{"formula": "CsAgZn₂Cl₆", "sg": "C2/c, monoclinic", "xc": "r²SCAN+rVV10", "energy above the convex hull [meV/atom]": 24, "cohesive energy [eV atom⁻¹]": 2.99, "calculated density [g/cm³]": 3.59}